Calculated properties

Formula, Symmetry, Theory, Remark, Bulk modulus B_0 [GPa]
MgLa2Ag, Fm-3m, DFT (PBEsol), -, 44
GaPdTiLi, F4̄3m, DFT (PBEsol), -, 131
SnAlNaSe₄, I4̄, DFT (PBEsol), -, 18
NiPtCo₂, I4/mmm, PET-OMat-S (machine-learned potential), -, 167
Ti4PtAg, P4/mmm, EAM (force field), doubtful: it relaxed to a cell whose proportions differ from the given one's by over 8%, 108
Au₂AgLiNa₂C₆, C2, HSE06 hybrid DFT, -, 37
HfScB₄, Immm, SevenNet-l3i5 (machine-learned potential), -, 218
Ta₈Si₃Ge, P422, DFT (PBEsol), -, 224
RuTa₂Ti₂, I4/mmm, PET-OMat-S (machine-learned potential), -, 172
Mg₄SSeTe₂, Cm, SevenNet-0 (machine-learned potential), -, 40
RuYSi, P6̄m2, DFT (PBEsol), -, 99
Cd₂Si, Fm3̄m, DFT (PBEsol), -, 63
Mg₃GeO, Pm3̄m, DFT (PBEsol), -, 80
Sr₂HFCl₂, P4̄m2, SevenNet-l3i5+D3(BJ) (machine-learned potential), -, 45
CaLiP, P6₃/mmc, DFT (PBEsol), -, 53
Pb4MgS3Se2, I4mm, PET-OMAD-S (machine-learned potential), -, 50
Ga₃SrBa₂, P1̄, DFT (PBEsol), -, 21
Zn₃Mg₃S₂Se₄, Cm, DFT (PBEsol), -, 59
MoY₆O₁₂, R3̄, PET-MAD-S 1.6 (machine-learned potential), -, 148
GaB₄P₄Sb, Imm2, DFT (PBEsol), -, 132
HgCd₄SeTe₄, I4̄, PET-MAD-S 1.6 (machine-learned potential), -, 40
Ti2CO, P-3m1, SevenNet-0 (machine-learned potential), -, 205
Zr₂Hf₂CN₃, Pmmm, PET-OMAD-S (machine-learned potential), -, 240
ZnMg₂CdSeTe₃, Amm2, HSE06 hybrid DFT, -, 41
ThLi₂Br₆, P3̄1m, HSE06+D3(BJ), -, 18
NbTiC₂, P6̄m2, DFT (PBEsol), -, 232
NiPtMo₂, Pmmm, DFT (PBEsol), -, 281
GaPtNb, F4̄3m, DFT (PBEsol), -, 184
Al₂FeMn, P4/mmm, MACE-MPA-0 (machine-learned potential), -, 123
Zn₂Mg₄GeO₈, I4/mmm, MACE-MPA-0 (machine-learned potential), -, 136
Ta8Cd, I4/mmm, PET-OMat-S (machine-learned potential), -, 170
MoNbV₆, Amm2, DFT (PBEsol), -, 203